ordered Si0.5Ge2.5N4 (I-4, no. 82) was studied in PBE, where its calculated largest energy gap near the Fermi level equals 1.987 eV and its calculated electronic gap between occupied and empty levels equals 1.987 eV.
Within PBE, a neutral arsenic-site vacancy (site 2 of 4) in GaAl2BAs4 (Pm, no. 6) (calculated in a cell of 32 atoms) (remark: doubtful: the moment doesn't fit the electron count, so bands are partly filled on this k-mesh) is found to have a cell spin magnetic moment of 0.543 μ_B and a highest spin moment of any atom of 0.127 μ_B.